Simulation summary

compound & space group & functional & result \\
\hline
monoclinic Nb1 O5 Ta1 & P2₁/c, No. 14 & r2SCAN & computed bandgap 3.13 eV \\
orthorhombic B3 Ge2 Ni8 & Pmmn, No. 59 & r2SCAN & imaginary dielectric function ε2 (interband only) at 0.5 eV 44; imaginary dielectric function ε2 (interband only) at 0.75 eV 41; imaginary dielectric function ε2 (interband only) at 1 eV 37; imaginary dielectric function ε2 (interband only) at 1.25 eV 39; imaginary dielectric function ε2 (interband only) at 1.5 eV 31; imaginary dielectric function ε2 (interband only) at 2 eV 25 \\
tetragonal Br2 Cl4 Na1 Sb1 & P4₂/m, No. 84 & r2SCAN+rVV10 & Sb 5s orbital occupancy per atom 1.3; antimony 5s band centre (filled states only, valence band top at zero) -9.98 eV; Sb 5p orbital occupancy per atom 2.2; Br 4p orbital occupancy per atom 5.3; bromine 4p band centre (filled states only, valence band top at zero) -1.06 eV; Cl 3p orbital occupancy per atom 5.4 \\
KLiThBr6 & P-31c & HSE06 & computed minimum direct band gap 5.66 eV; computed energy gap including spin-orbit interaction 5.44 eV; computed SOC-corrected minimum direct gap 5.48 eV \\
tetragonal Ca5 Li4 Pt4 & I4/m, No. 87 & r2SCAN & ρλ product along the least favorable axis 31.7 ×10⁻¹⁶ Ω m² \\
Cs2Th(BO3)2 & R-3m & r2SCAN & effective mass of electrons 0.87 m_e \\
rhombohedral Ag1 F6 In1 K2 & R3̄, No. 148 & r2SCAN & average volume of potassium atoms by Bader partitioning 20.0 Å³; average volume of silver atoms by Bader partitioning 19.6 Å³; average volume of indium atoms by Bader partitioning 11.1 Å³; average volume of fluorine atoms by Bader partitioning 16.0 Å³ \\
orthorhombic Cu3 Ir1 Y4 & Pmm2, No. 25 & r2SCAN & elastic constant C44 34.7 GPa; elastic constant C55 21.4 GPa; elastic constant C66 33.1 GPa \\